Computed values

With r2SCAN+rVV10, we obtain for the reaction O-H* + HfI4 → O-HfI3* + HI at a full inhibitor layer of (dimethylamino)trimethylsilane (bound by SiMe3(NMe2) + H* → SiC3H9* + C2H7N; 2.8 per nm²) on OH-terminated amorphous SiO2 (4.1 OH nm⁻²) (1.45 nm² cell) (remark: an unconfirmed saddle; one patch of a glass that a learned potential made; the slab has a lower form) a reacting H-I distance at the transition state of 1.83 Å, a reacting Hf-O distance at the transition state of 2.07 Å, a reacting O-H distance at the transition state of 1.27 Å and a reacting Hf-I distance at the transition state of 3.84 Å.